Computed values

ScInN2 (space group P-4m2) by PBE0 -> computed minimum direct energy gap 3.475 eV
GeNi3PtSi3 (space group Pm) by MACE-MPA-0 (machine-learned potential) -> G_H 65.68 GPa, modulus of elasticity (Hill average) 172.9 GPa